First-principles data

Within RPBE, an O vacancy near the HfO2/SiO2/Si0.75Ge0.25(001) interface (Si0.75Ge0.25 strained to Si) (0.3 Å into the Si0.75Ge0.25 from interface 1, the upper (001) face of Si0.75Ge0.25 against SiO2, total charge 0, reaction: Si-Si + H2S → Si-SH + H-Si) (remark: one path at one site in one model; an end point may not be fully relaxed; not checked against measurements) is found to have an initial-state energy, EIS, with the lone neutral site and H2S in the gas phase as the energy zero of -0.22 eV.

Within HISS, an O vacancy near the interface of Si4O5N2 on Si(001) (0.3 Å into the amorphous Si4O5N2 from interface 1, total charge 0, reaction: Si-Si + H2S → Si-SH + H-Si) (remark: one path at one site in one model; not checked against measurements) is found to have an initial-state energy, EIS, with the lone neutral site and H2S in the gas phase as the energy zero of 0.09 eV, an apparent activation energy relative to the separated neutral site and gas-phase H2S of 2.52 eV and a final-state energy relative to the isolated neutral site and gas-phase H2S of -0.17 eV.